Calculated properties

DFT-PBEsol gives CoAuIn (P3m1, trigonal) an incompressibility of 140 GPa. MACE-MPA-0 (machine-learned potential) predicts that Sc4O (Cmce, orthorhombic) has an incompressibility of 83 GPa.